[r2SCAN+rVV10 with HSE06 band edges] Al(100) [Fm3̄m]/CuGaTe₂(103) [I4̄2d] stack, fit 3 (remark: this method failed a lab check: a barrier's change between two metals on one substrate): electron Schottky barrier = 0.716 eV, hole Schottky barrier = 0.484 eV
[r2SCAN+rVV10 with HSE06 band edges] HfSe₃(001) [P2₁/m]/Ga₂O₃(011̄2) [R3̄c] heterostructure: valence band offset (HfSe₃ relative to Ga₂O₃) = 1.84 eV, conduction band offset (HfSe₃ relative to Ga₂O₃) = -1.96 eV
[r2SCAN+rVV10 with HSE06 band edges] AlGaN₂(010) [Pmc2₁] [wurtzite (10-10)]/Cu₂CdSiS₄(110) [Pmn2₁] heterostructure: valence band offset (AlGaN₂ relative to Cu₂CdSiS₄) = -1.48 eV, conduction band offset (AlGaN₂ relative to Cu₂CdSiS₄) = 0.551 eV
[r2SCAN+rVV10] Te(101̄0) [P3₁21]/BaSiO₃(001) [P2₁2₁2₁] interface: work of separation = 0.308 J/m², shortest film–substrate distance = 2.61 Å, interface dipole barrier = 0.477 eV
[r2SCAN+rVV10] Zr₂InN(0001) [P6₃/mmc]/TlInS₂(0001) [P6₃/mmc] interface: shortest film–substrate distance = 2.92 Å, interface dipole barrier = 1.12 eV
[r2SCAN+rVV10] Ta₂GaC(0001) [P6₃/mmc]/CaTiO₃(100) [Pnma] interface (remark: this method failed a lab check: work of separation): work of separation = 2.47 J/m²
[r2SCAN+rVV10] Fm-3m Au(111) on Pnma Ca2Si(001), fit 4 (remark: this method failed a lab check: work of separation): work of separation = 2.14 J/m²
[r2SCAN+rVV10] CuTe(001) [Pmmn]/CaMg₂Sb₂(0001) [P3̄m1] interface: shortest film–substrate distance = 2.96 Å, interface dipole barrier = 0.512 eV
[r2SCAN+rVV10] MgO(100) [Fm3̄m]/BAs(100) [F4̄3m] interface: work of separation = 1.10 J/m², shortest film–substrate distance = 1.53 Å, interface dipole barrier = -2.70 eV
[r2SCAN+rVV10 with HSE06 band edges] SnSe(010) [Cmcm]/Si(110) [Fd3̄m] heterostructure, fit 2: valence band offset (SnSe relative to Si) = 0.307 eV, conduction band offset (SnSe relative to Si) = -0.319 eV
[r2SCAN+rVV10 with HSE06 band edges] TaN(101̄0) [P6̄2m]/InGaZnO₄(112̄0) [R3m] stack (remark: this method failed a lab check: a barrier's change between two metals on one substrate): electron Schottky barrier = -0.115 eV, hole Schottky barrier = 3.10 eV
[r2SCAN+rVV10] ScAl₃(111) [Pm3̄m]/Cr₃C(010) [Pnma] interface: work of separation = 4.40 J/m², shortest film–substrate distance = 2.45 Å, contact potential difference V_CPD = -0.401 eV
[r2SCAN+rVV10] Ni(001) on polar orthorhombic hafnia-type HfO₂(100) (remark: this method failed a lab check: a work of adhesion's change between two substrates): work of separation = 1.78 J/m², work of adhesion (capped at twice the metal surface energy) = 1.78 J/m², contact angle (CA) = 113 °
[r2SCAN+rVV10] TaO₂(100) [P4₂/mnm]/TaN(101̄0) [P6̄m2] interface, fit 3: work of separation = 2.46 J/m², shortest film–substrate distance = 2.05 Å, contact potential difference V_CPD = -1.26 eV
[r2SCAN+rVV10] TiO₂(101) [I4₁/amd]/CaGe₂O₅(101̄) [P1̄] interface: work of separation = 1.44 J/m², shortest film–substrate distance = 1.85 Å, interface dipole barrier = 1.80 eV
[r2SCAN+rVV10 with HSE06 band edges] Ag(111) on corundum-type Al₂O₃(011̄2): electron Schottky barrier = 4.15 eV [measured: Ag on Al2O3: Schottky barrier for electrons = 2.71 eV (film, 77 K, 2.5 nm thermally grown AlOx tunnel barrier, Fowler-Nordheim tunnelling onset)]
[r2SCAN+rVV10] Mo₂GaC(0001) [P6₃/mmc]/Ta₂Si(101) [I4/mcm] interface, fit 2: work of separation = 4.77 J/m², shortest film–substrate distance = 2.45 Å, contact potential difference V_CPD = 0.674 eV
[r2SCAN+rVV10] PbZrO₃(001) [Pbam]/NaBr(100) [Fm3̄m] interface: work of separation = 0.929 J/m², shortest film–substrate distance = 2.49 Å, interface dipole barrier = -1.03 eV
[r2SCAN+rVV10] MgH₂(100) [P4₂/mnm]/GeTe(100) [Fm3̄m] interface: work of separation = 0.303 J/m², shortest film–substrate distance = 1.72 Å, interface dipole barrier = -0.339 eV
[r2SCAN+rVV10 with HSE06 band edges] CdP₂(100) [Pna2₁]/Cs₂TeCl₆(100) [Fm3̄m] heterostructure: valence band offset (CdP₂ relative to Cs₂TeCl₆) = 1.90 eV, conduction band offset (CdP₂ relative to Cs₂TeCl₆) = 0.828 eV
[r2SCAN+rVV10 with HSE06 band edges] Ir(001) on Li₃PO₄(110): electron Schottky barrier = 4.86 eV
[r²SCAN] a-Al₂O₃ with a Co₃Au metal gate (remark: a learned potential made the glass): metal work function after separation from the dielectric = 4.53 eV, work of separation W_sep without relaxation = 0.918 J/m²
[r2SCAN+rVV10] Sn4GeTe4Se [R3m]: volume per atom = 30.0 Å^3/atom
[r2SCAN+rVV10 with HSE06 band edges] MgB₇(001) [Imma]/AlGaN₂(010) [Pmc2₁] [wurtzite (10-10)] heterostructure: valence band offset (MgB₇ relative to AlGaN₂) = 1.34 eV, conduction band offset (MgB₇ relative to AlGaN₂) = -0.898 eV
[r2SCAN+rVV10 with HSE06 band edges] Fm-3m SrSe(100) on Fd-3m Ge(100): valence band offset (SrSe relative to Ge) = -2.00 eV, conduction band offset (SrSe relative to Ge) = 0.267 eV
[r2SCAN+rVV10 with HSE06 band edges] SrGa₂Te₄(010) [Cccm]/Ge(111) [Fd3̄m] heterostructure: valence band offset (SrGa₂Te₄ relative to Ge) = -1.14 eV, conduction band offset (SrGa₂Te₄ relative to Ge) = -0.968 eV
[r2SCAN+rVV10] SrNbO₃(010) [Pnma]/ZrO₂(001) [P4₂/nmc] interface, fit 2 (remark: this method failed a lab check: work of separation): work of separation = 1.39 J/m²
[r2SCAN+rVV10] CdS(100) [F4̄3m]/Al₂O₃(100) [C2/m] interface: work of separation = 0.521 J/m², shortest film–substrate distance = 2.39 Å, interface dipole barrier = 0.340 eV
[r2SCAN+rVV10 with HSE06 band edges] BaO₂(001) [I4/mmm]/Ba₂MgWO₆(100) [Fm3̄m] heterostructure: valence band offset (BaO₂ relative to Ba₂MgWO₆) = 1.43 eV, conduction band offset (BaO₂ relative to Ba₂MgWO₆) = 0.999 eV
[r2SCAN+rVV10] Cu3Au(111) on N-ended Ta2N(−12−11) (ε-Fe2N structure): work of separation = 2.64 J/m², work of adhesion (capped at twice the metal surface energy) = 2.64 J/m², contact angle (CA) = 51.4 °, metal–substrate distance = 1.39 Å
[r2SCAN with HSE06 band edges] Rh/AlGaAs₂(110) (remark: this method failed a lab check: a barrier's change between two contacts on one III–V crystal; this method failed a lab check: a barrier's change between two nitrides or other such compounds on Si or Ge): electron Schottky barrier = 0.931 eV, hole Schottky barrier = 0.808 eV
[a dielectric-dependent hybrid + SOC] β-Ga₂O₃/β-Al₁.₂₅In₀.₂₅Ga₀.₅O₃ interface, strained to β-Ga₂O₃ (001): conduction band offset (β-Al₁.₂₅In₀.₂₅Ga₀.₅O₃ relative to β-Ga₂O₃) = 0.651 eV, calculated band gap of β-Ga₂O₃ = 5.04 eV, calculated band gap of β-Al₁.₂₅In₀.₂₅Ga₀.₅O₃ = 5.92 eV